DFT results

Compound & System & Method & Mixing energy relative to isostructural W$_2$MoS$_3$Se$_3$ and W$_2$MoTe$_3$Se$_3$ sheets [meV/atom] \\
\hline
W$_2$MoTeS$_2$Se$_3$ & isolated sheet & PBEsol & 8.719 \\